orthorhombic Ba5TaN5 (space group Pbcm) was studied in HSE, where its calculated smallest valence-to-conduction band separation at the same k-point equals 2.07 eV, its calculated E_g (with SOC) equals 1.90 eV and its calculated SOC-corrected minimum direct gap equals 2.06 eV.